First-principles data

crystal  space group  functional  bulk resistivity times mean free path along the axis where the product is largest [×10⁻¹⁶ Ω m²]  spin polarisation of the current [%]
NiPd8Ga2  C2/m  r²SCAN  16.4  31